Computed values

When HCO on Ir(111) with 1.9 hfac nm⁻² preadsorbed (1.61 nm² cell, hfac: hexafluoroacetylacetonate) is calculated with RPBE//rev-vdW-DF2 (remark: the same calculation in rev-vdW-DF2 missed its lab check on clean surfaces; the clean surface's cell may differ in width), the adsorption energy difference from the bare surface (positive if weaker) is 0.22 eV.
We ran optB88-vdW//rev-vdW-DF2 on Ru(CO)$_3$ on the (0001) surface of ruthenium precovered with 7.9 oxygen atoms per nm² (periodic surface cell of 1.02 square nanometres) (remark: the same calculation in rev-vdW-DF2 missed its lab check on clean surfaces; a ligand is bound by another atom than usual) and found that its adsorption energy difference from the bare surface (positive if weaker) is 1.30 eV.